Calculated properties

[v2-sregTM] La-Au-Al compound La2AuAl7 (No. 21): D(E) averaged from about 0.4 eV below to about 0.4 eV above EF = 0.349 states/eV per atom